a bilayer of GaSe-type Ga2SSe (S-Ga-Ga-Se from the bottom) on SnS2 sliding from AbC AccA to AbC BaaB stacking, sites lettered from the bottom, anions in capitals, strained to a common lattice by r2SCAN+rVV10 (remark: not checked against measurements; the shear stress is rough) -> peak shear stress between the layers when sliding away from AbC AccA stacking 296 MPa
bilayer of H-MoSTe (Te-Mo-S from the bottom) on H-MoSTe (S-Mo-Te from the bottom) sliding from AbA BaB to AbA CbC stacking, sites lettered from the bottom, anions in capitals by r2SCAN+rVV10 (remark: not checked against measurements) -> peak shear stress τ_peak for interlayer slip from AbA BaB stacking 747 MPa